Calculated properties

compound  space group  system  functional  result
Ca5Ga4Pb  P4/mmm  -  DFT-LDA  energy of formation -0.52 eV/atom
rhombohedral Mg4 S5 Zn1  R3m  +0.75% strain applied along the [11-20] axis  AK13  mean electron mass 0.45 m_e
tetragonal Gd1 Mn1 Pb2 Ru1  I-4m2  -  PET-OMat-S (machine-learned potential)  energy of formation 0.13 eV/atom
rhombohedral Cd1 Cs1 N3 O6  R3  -  DFT (r2SCAN)  theoretical band gap 2.75 eV